Task: estimate the PBEsol+DMFT result for BaLaFeO4 in #107.
Answer: maximum dynamically screened moment of a d shell in the paramagnetic state 4.631 μ_B and maximum equal-time d-shell moment 4.664 μ_B

Task: estimate the PBEsol+DMFT result for a Ta5Mo(110) slab in #123 (d_slab = 4.6 Å).
Answer: maximum dynamically screened moment of a d shell in the paramagnetic state 0.125 μ_B, maximum equal-time d-shell moment 1.752 μ_B and effective mass enhancement 1.017

Q: What does PBEsol+DMFT give for a Zn-for-Ge substitution in L12 Ni3Ge in #221 (1/8 substitution)?
A: The maximum dynamically screened moment of a d shell in the paramagnetic state is 0.122 μ_B and the maximum equal-time d-shell moment is 1.004 μ_B.

Task: estimate the PBEsol+DMFT result for NiZrGeAs in #129.
Answer: maximum dynamically screened moment of a d shell in the paramagnetic state 0.135 μ_B, maximum equal-time d-shell moment 0.979 μ_B and effective mass enhancement 1.235

Task: estimate the PBEsol+DMFT result for a Mg-for-Ru substitution in RuAl6 in #63 (1/4 substitution).
Answer: maximum dynamically screened moment of a d shell in the paramagnetic state 0.063 μ_B and maximum equal-time d-shell moment 1.366 μ_B

Q: What does PBEsol+DMFT give for a neutral Cr vacancy in Cu4CrSe4 in I-42m (36-atom cell) (remark: doubtful: differences from other cells or methods may come from unequal k-meshes, smearings or other settings)?
A: The maximum dynamically screened moment of a d shell in the paramagnetic state is 2.733 μ_B and the maximum equal-time d-shell moment is 3.236 μ_B.

Q: What does PBEsol+DMFT give for Cd4MnS5 in #82?
A: The maximum dynamically screened moment of a d shell in the paramagnetic state is 4.801 μ_B and the maximum equal-time d-shell moment is 4.822 μ_B.

Task: estimate the PBEsol+DMFT result for a (100)-oriented slab of CrRh8 (~8 Å thick ({110} of the parent cubic lattice), outermost Rh replaced by Ir).
Answer: maximum dynamically screened moment of a d shell in the paramagnetic state 0.469 μ_B, maximum equal-time d-shell moment 2.147 μ_B and effective mass enhancement 1.160

Q: What does PBEsol+DMFT give for NiTl6 in P4/mmm?
A: The maximum dynamically screened moment of a d shell in the paramagnetic state is 0.119 μ_B, the maximum equal-time d-shell moment is 0.973 μ_B and the effective mass enhancement is 1.167.

Task: estimate the PBEsol+DMFT result for the (100) surface of ZrCo2As2 in P4/nmm (5.9 Å film).
Answer: maximum dynamically screened moment of a d shell in the paramagnetic state 0.377 μ_B, maximum equal-time d-shell moment 1.446 μ_B and effective mass enhancement 1.461

Q: What does PBEsol+DMFT give for a Nb-for-W substitution (next to 6 Te) in W2V2S5Te3 in #156 (1/6 substitution)?
A: The maximum dynamically screened moment of a d shell in the paramagnetic state is 0.609 μ_B and the maximum equal-time d-shell moment is 1.909 μ_B.

Q: What does PBEsol+DMFT give for neutral antisite Ag on the Cr sublattice in AgCrTiS4 in #24 (supercell of 28 atoms)?
A: The maximum dynamically screened moment of a d shell in the paramagnetic state is 3.049 μ_B and the maximum equal-time d-shell moment is 3.279 μ_B.

Q: What does PBEsol+DMFT give for InCrS3 in #36?
A: The maximum dynamically screened moment of a d shell in the paramagnetic state is 3.150 μ_B and the maximum equal-time d-shell moment is 3.352 μ_B.

Task: estimate the PBEsol+DMFT result for a (010)-oriented slab of MgNi5 (film thickness ~11 Å).
Answer: maximum dynamically screened moment of a d shell in the paramagnetic state 0.576 μ_B, maximum equal-time d-shell moment 1.010 μ_B and effective mass enhancement 2.788

Q: What does PBEsol+DMFT give for a neutral missing Cu atom in Cu6CrO8 in #225 (supercell of 30 atoms)?
A: The maximum dynamically screened moment of a d shell in the paramagnetic state is 2.087 μ_B and the maximum equal-time d-shell moment is 2.381 μ_B.

Q: What does PBEsol+DMFT give for TiCo3Ni5 in Imm2?
A: The maximum dynamically screened moment of a d shell in the paramagnetic state is 0.770 μ_B, the maximum equal-time d-shell moment is 1.610 μ_B and the effective mass enhancement is 2.079.

Q: What does PBEsol+DMFT give for a neutral missing Pd atom (next to 12 Pd) in FePd7 in #225 (supercell of 32 atoms)?
A: The maximum dynamically screened moment of a d shell in the paramagnetic state is 3.067 μ_B and the maximum equal-time d-shell moment is 3.156 μ_B.

Task: estimate the PBEsol+DMFT result for CoCu in #160.
Answer: maximum dynamically screened moment of a d shell in the paramagnetic state 0.963 μ_B and maximum equal-time d-shell moment 1.643 μ_B

Q: What does PBEsol+DMFT give for Hf6NiSe2 in #189?
A: The maximum dynamically screened moment of a d shell in the paramagnetic state is 0.081 μ_B, the maximum equal-time d-shell moment is 1.066 μ_B and the effective mass enhancement is 1.043.

Q: What does PBEsol+DMFT give for Ti4MoIr3 in Fmmm?
A: The maximum dynamically screened moment of a d shell in the paramagnetic state is 0.057 μ_B, the maximum equal-time d-shell moment is 1.690 μ_B and the effective mass enhancement is 1.076.

Q: What does PBEsol+DMFT give for a neutral missing Rh atom in LaMnRhGe2 in #119 (supercell of 30 atoms)?
A: The maximum dynamically screened moment of a d shell in the paramagnetic state is 2.938 μ_B and the maximum equal-time d-shell moment is 3.238 μ_B.

Task: estimate the PBEsol+DMFT result for Ti2Ni in #227.
Answer: maximum dynamically screened moment of a d shell in the paramagnetic state 0.271 μ_B and maximum equal-time d-shell moment 1.666 μ_B

Q: What does PBEsol+DMFT give for V5Mo4 in #139?
A: The maximum dynamically screened moment of a d shell in the paramagnetic state is 0.207 μ_B and the maximum equal-time d-shell moment is 1.866 μ_B.

Task: estimate the PBEsol+DMFT result for a Mo-for-Ge substitution in half-Heusler TiPtGe in #216 (1/8 substitution).
Answer: maximum dynamically screened moment of a d shell in the paramagnetic state 1.097 μ_B and maximum equal-time d-shell moment 2.073 μ_B

Q: What does PBEsol+DMFT give for C14 TaCo2?
A: The maximum dynamically screened moment of a d shell in the paramagnetic state is 0.359 μ_B and the maximum equal-time d-shell moment is 1.512 μ_B.

Task: estimate the PBEsol+DMFT result for neutral antisite Mn on the Ge sublattice (site 1 of 3) in HfMn6Ge6 in #191 (supercell of 39 atoms).
Answer: maximum dynamically screened moment of a d shell in the paramagnetic state 2.437 μ_B and maximum equal-time d-shell moment 3.000 μ_B

Task: estimate the PBEsol+DMFT result for Pt substituting for Cr in Cr in Im-3m (1 in 32).
Answer: maximum dynamically screened moment of a d shell in the paramagnetic state 0.201 μ_B and maximum equal-time d-shell moment 1.959 μ_B

Q: What does PBEsol+DMFT give for the (110) surface of Sc2CoAs in Amm2 (7.8 Å film)?
A: The maximum dynamically screened moment of a d shell in the paramagnetic state is 0.225 μ_B and the maximum equal-time d-shell moment is 1.430 μ_B.

Task: estimate the PBEsol+DMFT result for CuTi4InSe8 in #119.
Answer: maximum dynamically screened moment of a d shell in the paramagnetic state 0.495 μ_B and maximum equal-time d-shell moment 1.585 μ_B

Task: estimate the PBEsol+DMFT result for MnGa in #166.
Answer: maximum dynamically screened moment of a d shell in the paramagnetic state 2.935 μ_B and maximum equal-time d-shell moment 3.249 μ_B

Q: What does PBEsol+DMFT give for ordered Ta0.375Nb0.625 in #123?
A: The maximum dynamically screened moment of a d shell in the paramagnetic state is 0.149 μ_B, the maximum equal-time d-shell moment is 1.739 μ_B and the effective mass enhancement is 1.077.

Task: estimate the PBEsol+DMFT result for substitutional Hf in fcc Co (12.5% Hf substitution).
Answer: maximum dynamically screened moment of a d shell in the paramagnetic state 0.807 μ_B and maximum equal-time d-shell moment 1.689 μ_B